DFT results

CsYBeTe3 (Cmcm) / r2SCAN+rVV10 shifted to the HSE06 gap / refractive index along the a axis at 589 nm 3.06 / refractive index at 589 nm for light polarized along b 2.54 / refractive index along the c axis at 589 nm 2.75